First-principles data

the gas-phase dissociative ionization e⁻ + In(SiCl3)Cl2 → In(SiCl3)Cl⁺ + Cl + 2 e⁻ by CCSD(T)//ωB97X-D3(BJ) (remark: not checked against measurements) => thermodynamic energy threshold E_thr at 0 K 10.89 eV
Si0.5Ge0.5(100), with OH on each dimer's Si and H on its Ge, on alternate sides of the row, band of the rock of CH3 bonded to Si (mixed with the antisymmetric Si-C stretch of CH3 bonded to Si; the 2nd highest in wavenumber of 3 such; 2 modes per cell) at the reacting site after the step O-H* + SiMe3(NMe2) → O-SiMe3* + HNMe2, 1.2 nm² cell by PBEsol (remark: not checked against measurements; one random arrangement of the alloy; the product may have lower forms) => integrated IR absorption intensity per cell, polarised along the surface normal 6.7 km/mol
cyclo[C(CH2CH2)CHCHCHCH]* + * → cyclo[C(CH2CH)CHCHCHCH]* + H* over Ir(100) by RPBE//rev-vdW-DF2 (remark: not checked against measurements) => reaction energy with each species adsorbed separately -0.41 eV
a shorted capacitor of wurtzite Al0.67Sc0.33N (0001) between Mo(110) electrodes, 8 cation planes thick, ordered alloy with zigzag chains of the rarer cation, bcc Mo strained to fit the film, single domain, with Y in place of all the outermost cations at its top interface, polarized away from the top interface, planes counted from the interface that the polarization points away from by r²SCAN+rVV10 (remark: not checked against measurements) => out-of-plane polar offset Δz(cation–anion) at cation plane 1 1.24 angstrom, out-of-plane polar offset Δz(cation–anion) at cation plane 2 0.67 angstrom, out-of-plane polar offset Δz(cation–anion) at cation plane 3 0.55 angstrom, out-of-plane polar offset Δz(cation–anion) at cation plane 4 0.55 angstrom, out-of-plane polar offset Δz(cation–anion) at cation plane 5 0.56 angstrom, out-of-plane polar offset Δz(cation–anion) at cation plane 6 0.56 angstrom
bare (110)-oriented Mo, band of the symmetric C-H stretch of CH3 bonded to C (2 modes per cell) at the reacting site after the step SiH3(NiPr2) → SiH3* + NiPr2*, supercell cross-section 1.1 nm² by rev-vdW-DF2 (remark: such values missed their lab check in r2SCAN+rVV10; the product may have lower forms) => harmonic vibrational frequency (intensity-weighted average) 2939 cm⁻¹
H interstitial near the amorphous Al2O3/amorphous Si3N4 interface, 1.1 Å inside a-Si3N4 from interface 2, coordinated by 1 O (q = +1) or by 1 Al and 1 Si (q = -1) by HSE06 (remark: one site in one model; this method missed its lab check) => 14N isotropic hyperfine interaction at the main spin-bearing atom, charge state 0 25.8 MHz
β-Si3N4(0001) with 6.0 NH2 and 6.0 NH per nm², band of the O-C stretch of CH3 bonded to O (2 modes per cell) at the reacting site after the step N-H* + Si(nPr)(OMe)3 → N-Si(nPr)(OMe)2* + MeOH, 1.5 nm² cell by rev-vdW-DF2 (remark: such values missed their lab check in r2SCAN+rVV10; the product may have lower forms) => harmonic vibrational frequency (intensity-weighted average) 1065 cm⁻¹
OH-covered Si(111), one OH per surface Si, after OH→F exchange of 5.2 groups per nm², reaction OH(surface) + 1/2 F2(g) → F(surface) + 1/2 O2(g) + 1/2 H2(g), 1.15 nm^2 surface supercell by HSE06//r²SCAN+rVV10 (remark: r2SCAN+rVV10 missed its lab check on metals) => mean energy change of the reaction on going from zero to this coverage -0.62 eV